First-principles data

Within ωB97M-V/SMD//B3LYP-D4, the aqueous reaction H3PO4 + Zr(OH)3(OSi(OH)3) → Si(OH)3(OP(O)(OH)2) + Zr(OH)4 (undissociated molecules at 1 mol/L in pure water, no explicit solvent) (remark: checked against only a few measurements) is found to have a Gibbs free energy of reaction at 25 °C of 20.1 kJ/mol and an electronic reaction energy ΔE of 21.8 kJ/mol. Within LC-ωPBE-D3(BJ)/SMD//B3LYP-D4, the aqueous reaction H2O + Ge(GeH3)(OGeH3)3 → GeH4 + Ge(OH)(OGeH3)3 (undissociated molecules at 1 mol/L in pure water, no explicit solvent) (remark: checked against only a few measurements) is found to have a Gibbs free energy of reaction at 25 °C of -11.1 kJ/mol. Within r²SCAN-D4/SMD//B3LYP-D4, the aqueous-phase reaction H2O + SiF3(CH(SiH3)2) → SiF3(OH) + SiH3(CH2SiH3) (undissociated molecules at 1 mol/L in pure water, no explicit solvent) (remark: checked against only a few measurements) is found to have a Gibbs free energy of reaction at 25 °C of -87.9 kJ/mol.